Simulation summary

| Compound | Symmetry | System | Functional | Surface energy [J/m2] |
|---|---|---|---|---|
| Ag16B8In8OS31 | No. 1 | (10-1) face | r2SCAN | 0.27 |
| distorted infinite-layer CaFeO2 | - | (102) face | r²SCAN+U+rVV10 | 1.25 |
| H3ISr2 | No. 164 | (10-11) face | r²SCAN+rVV10 | 0.47 |
| AlCdCuTe3 | No. 8 | (11-2) face | r²SCAN+rVV10 | 0.51 |